Computed values

Pr$_{3}$Ni$_{2}$Ga$_{2}$ in Pbcm by r²SCAN → ⟨V$_{Bader}$⟩(Pr) 22.9 Å³, ⟨V$_{Bader}$⟩(Ni) 18.5 Å³, ⟨V$_{Bader}$⟩(Ga) 23.4 Å³
Hf2NiSi2 in C2/m by r²SCAN → ⟨V$_{Bader}$⟩(Hf) 14.2 Å³, ⟨V$_{Bader}$⟩(Ni) 14.0 Å³, ⟨V$_{Bader}$⟩(Si) 17.4 Å³
Y$_{2}$Cr$_{2}$C$_{3}$ in C2/m by r²SCAN → ⟨V$_{Bader}$⟩(Y) 14.7 Å³, ⟨V$_{Bader}$⟩(Cr) 11.7 Å³, ⟨V$_{Bader}$⟩(C) 14.3 Å³
MnCu$_{5}$Al$_{6}$ in Immm by r²SCAN → ⟨V$_{Bader}$⟩(Mn) 17.9 Å³, ⟨V$_{Bader}$⟩(Cu) 17.5 Å³, ⟨V$_{Bader}$⟩(Al) 8.3 Å³
FrY(CO$_{3}$)$_{2}$ in C2/c by r²SCAN → ⟨V$_{Bader}$⟩(Fr) 35.5 Å³, ⟨V$_{Bader}$⟩(Y) 12.5 Å³, ⟨V$_{Bader}$⟩(C) 3.0 Å³, ⟨V$_{Bader}$⟩(O) 15.4 Å³
FeV$_{5}$O$_{12}$ in P1 by r2SCAN+U → ⟨V$_{Bader}$⟩(Fe) 9.6 Å³, ⟨V$_{Bader}$⟩(V) 7.8 Å³, ⟨V$_{Bader}$⟩(O) 15.9 Å³
chloropyromorphite (Pb$_{5}$(PO$_{4}$)$_{3}$Cl) by r²SCAN → ⟨V$_{Bader}$⟩(Pb) 21.0 Å³, ⟨V$_{Bader}$⟩(P) 2.9 Å³, ⟨V$_{Bader}$⟩(O) 15.0 Å³, ⟨V$_{Bader}$⟩(Cl) 25.8 Å³
Y$_{2}$Br$_{3}$ in C2/m by r2SCAN+rVV10 → ⟨V$_{Bader}$⟩(Y) 22.8 Å³, ⟨V$_{Bader}$⟩(Br) 33.9 Å³
K$_{5}$HF$_{4}$ in R$\bar{3}$m by r²SCAN → ⟨V$_{Bader}$⟩(K) 20.3 Å³, ⟨V$_{Bader}$⟩(H) 18.9 Å³, ⟨V$_{Bader}$⟩(F) 18.3 Å³
BaCaV$_{2}$O$_{7}$ in Pnma by r²SCAN → ⟨V$_{Bader}$⟩(Ba) 24.2 Å³, ⟨V$_{Bader}$⟩(Ca) 12.4 Å³, ⟨V$_{Bader}$⟩(V) 7.5 Å³, ⟨V$_{Bader}$⟩(O) 16.4 Å³
Ti3PdC in Imma by r²SCAN → ⟨V$_{Bader}$⟩(Ti) 10.3 Å³, ⟨V$_{Bader}$⟩(Pd) 26.6 Å³, ⟨V$_{Bader}$⟩(C) 13.7 Å³
La$_{3}$Rh$_{2}$Zn$_{2}$Si$_{4}$ in Immm by r²SCAN → ⟨V$_{Bader}$⟩(La) 22.0 Å³, ⟨V$_{Bader}$⟩(Rh) 19.3 Å³, ⟨V$_{Bader}$⟩(Zn) 19.0 Å³, ⟨V$_{Bader}$⟩(Si) 19.2 Å³
La$_{2}$ScAu$_{3}$Ga$_{4}$ in P$\bar{4}$m2 by r²SCAN → ⟨V$_{Bader}$⟩(La) 22.9 Å³, ⟨V$_{Bader}$⟩(Sc) 12.4 Å³, ⟨V$_{Bader}$⟩(Au) 27.0 Å³, ⟨V$_{Bader}$⟩(Ga) 18.7 Å³
Hf2TiC2 in Pmmn by r²SCAN → ⟨V$_{Bader}$⟩(Hf) 13.5 Å³, ⟨V$_{Bader}$⟩(Ti) 15.1 Å³, ⟨V$_{Bader}$⟩(C) 14.1 Å³
MoRh2Zn in P4/mmm by r²SCAN → ⟨V$_{Bader}$⟩(Mo) 13.1 Å³, ⟨V$_{Bader}$⟩(Rh) 15.9 Å³, ⟨V$_{Bader}$⟩(Zn) 10.9 Å³
ZrNb4Ir5 in P4/mmm by r²SCAN → ⟨V$_{Bader}$⟩(Zr) 12.6 Å³, ⟨V$_{Bader}$⟩(Nb) 12.7 Å³, ⟨V$_{Bader}$⟩(Ir) 19.7 Å³
CaRh$_{4}$Ge$_{6}$ in I$\bar{4}$2m by r²SCAN → ⟨V$_{Bader}$⟩(Ca) 13.1 Å³, ⟨V$_{Bader}$⟩(Rh) 18.2 Å³, ⟨V$_{Bader}$⟩(Ge) 17.7 Å³
PdTi$_{5}$S$_{10}$ in P$\bar{1}$ by r²SCAN → ⟨V$_{Bader}$⟩(Pd) 15.8 Å³, ⟨V$_{Bader}$⟩(Ti) 8.8 Å³, ⟨V$_{Bader}$⟩(S) 24.1 Å³
Na$_{2}$InSbCl$_{6}$ in R3 by r2SCAN+rVV10 → ⟨V$_{Bader}$⟩(Na) 9.2 Å³, ⟨V$_{Bader}$⟩(In) 31.2 Å³, ⟨V$_{Bader}$⟩(Sb) 19.8 Å³, ⟨V$_{Bader}$⟩(Cl) 34.2 Å³
Ba$_{3}$CoO$_{4}$ in C2/c by r2SCAN+U → ⟨V$_{Bader}$⟩(Ba) 23.7 Å³, ⟨V$_{Bader}$⟩(Co) 15.0 Å³, ⟨V$_{Bader}$⟩(O) 15.8 Å³
Ta$_{2}$W$_{2}$O$_{11}$ in R$\bar{3}$m by r2SCAN+rVV10 → ⟨V$_{Bader}$⟩(Ta) 9.0 Å³, ⟨V$_{Bader}$⟩(W) 11.3 Å³, ⟨V$_{Bader}$⟩(O) 16.8 Å³
Ti$_{4}$AuAlC$_{2}$ in P$\bar{6}$m2 by r²SCAN → ⟨V$_{Bader}$⟩(Ti) 9.7 Å³, ⟨V$_{Bader}$⟩(Au) 23.6 Å³, ⟨V$_{Bader}$⟩(Al) 22.4 Å³, ⟨V$_{Bader}$⟩(C) 13.0 Å³
Sr$_{7}$CaRh$_{2}$O$_{12}$ in R32 by r²SCAN → ⟨V$_{Bader}$⟩(Sr) 16.4 Å³, ⟨V$_{Bader}$⟩(Ca) 12.0 Å³, ⟨V$_{Bader}$⟩(Rh) 10.7 Å³, ⟨V$_{Bader}$⟩(O) 14.1 Å³
Mg$_{3}$Ag$_{2}$Au$_{4}$ in C2/c by r²SCAN → ⟨V$_{Bader}$⟩(Mg) 5.8 Å³, ⟨V$_{Bader}$⟩(Ag) 20.9 Å³, ⟨V$_{Bader}$⟩(Au) 24.7 Å³
SrCaZnIn in F-43m by r²SCAN → ⟨V$_{Bader}$⟩(Sr) 20.9 Å³, ⟨V$_{Bader}$⟩(Ca) 16.4 Å³, ⟨V$_{Bader}$⟩(Zn) 34.1 Å³, ⟨V$_{Bader}$⟩(In) 44.9 Å³
BaCaZnSb$_{2}$ in Cmc2$_{1}$ by r2SCAN+rVV10 → ⟨V$_{Bader}$⟩(Ba) 30.6 Å³, ⟨V$_{Bader}$⟩(Ca) 14.5 Å³, ⟨V$_{Bader}$⟩(Zn) 19.2 Å³, ⟨V$_{Bader}$⟩(Sb) 45.6 Å³
Y$_{6}$Ag$_{16}$Al$_{7}$ in Fm$\bar{3}$m by r²SCAN → ⟨V$_{Bader}$⟩(Y) 17.8 Å³, ⟨V$_{Bader}$⟩(Ag) 22.8 Å³, ⟨V$_{Bader}$⟩(Al) 12.4 Å³
Sc$_{12}$Co$_{6}$Si in Im$\bar{3}$ by r²SCAN → ⟨V$_{Bader}$⟩(Sc) 13.6 Å³, ⟨V$_{Bader}$⟩(Co) 23.4 Å³, ⟨V$_{Bader}$⟩(Si) 37.3 Å³
Rb2BaPt2(CN)8 in P4/mmm by r²SCAN → ⟨V$_{Bader}$⟩(Rb) 28.2 Å³, ⟨V$_{Bader}$⟩(Ba) 26.4 Å³, ⟨V$_{Bader}$⟩(Pt) 20.5 Å³, ⟨V$_{Bader}$⟩(C) 10.9 Å³, ⟨V$_{Bader}$⟩(N) 22.2 Å³
La$_{2}$ScGe$_{2}$ in P4/mbm by r²SCAN → ⟨V$_{Bader}$⟩(La) 25.0 Å³, ⟨V$_{Bader}$⟩(Sc) 20.5 Å³, ⟨V$_{Bader}$⟩(Ge) 30.4 Å³
BaNi in Cmcm by r²SCAN → ⟨V$_{Bader}$⟩(Ba) 38.4 Å³, ⟨V$_{Bader}$⟩(Ni) 28.5 Å³
Co2GeP in P21/c by r²SCAN → ⟨V$_{Bader}$⟩(Co) 10.4 Å³, ⟨V$_{Bader}$⟩(Ge) 13.8 Å³, ⟨V$_{Bader}$⟩(P) 13.1 Å³